First-principles data

* K2TlInBr4 [P2/m]: DFT (PBEsol) E<sub>f</sub> -1.31 eV/atom
* GaN<sub>6</sub>Sc<sub>3</sub>Y<sub>2</sub> [P3m1, trigonal], lattice parameters set to Sc<sub>3</sub>In<sub>2</sub>GaN<sub>6</sub> values: HISS calculated E<sub>g</sub> 3.77 eV
* Ba<sub>2</sub>CaNbO<sub>9</sub>SrTa [P3m1, trigonal]: N12 direction-averaged optical dielectric constant 4.264, long-wavelength index of refraction (isotropic average) 2.065, linear birefringence (e-ray index minus o-ray index) -0.084
* CuNZr<sub>2</sub> [R-3m, rhombohedral]: PET-OMat-S (machine-learned potential) G<sub>Hill</sub> 63.38 GPa, VRH Young's modulus 163.9 GPa, C11 252.0 GPa, C12 89.24 GPa, C13 98.85 GPa, C33 148.5 GPa
* InMg<sub>2</sub>Sr [F-43m, cubic]: DFT (r2SCAN) atomic volume 27.2 Å3/atom
* Bi2SO6 [Ccce]: MACE-MPA-0+D3(BJ) (machine-learned potential) E<sub>f</sub> -1.64 eV/atom
* Zn2Si2P3As [C2]: DFT (PBEsol) atomic volume 19.3 Å3/atom
* Mo<sub>5</sub>NbTi<sub>2</sub> [I4/mmm, tetragonal]: MS-PBEl average DOS within approximately ±0.2 eV of the Fermi level 1.050 states/eV per atom